| Formula | Space group | System | Theory | Remark | Energy relative to the P-3m1 order with 29% unlike pairs [meV/atom] |
|---|---|---|---|---|---|
| Ge2Bi2S5 | P3m1 | P3m1 order with 43% unlike pairs | DFT-LDA | doubtful: it includes the strain energy of another functional's geometry | 29.45 |
| Sn<sub>2</sub>As<sub>2</sub>Te<sub>5</sub> | P3m1 | P3m1 atomic arrangement with 21% mixed pairs | DFT-LDA | doubtful: it includes the strain energy of another functional's geometry | -0.177 |
| Ge<sub>2</sub>Sb<sub>2</sub>Se<sub>5</sub> | P-3m1 | P-3m1 atomic arrangement with 43% mixed pairs | rev-vdW-DF2 | - | 14.68 |
| Sn2As2Se5 | P-3m1 | P-3m1 order with 0% unlike pairs | PET-MAD-S 1.6 (machine-learned potential) | doubtful: it includes the strain energy of another functional's geometry | 35.28 |
| Sn<sub>2</sub>In<sub>2</sub>Te<sub>5</sub> | P3m1 | P3m1 atomic arrangement with 21% mixed pairs | MACE-MPA-0 (machine-learned potential) | doubtful: it includes the strain energy of another functional's geometry | 1.356 |
| Pb2Bi2S5 | P-3m1 | P-3m1 order with 0% unlike pairs | r2SCAN+rVV10 | doubtful: it includes the strain energy of another functional's geometry | 163.6 |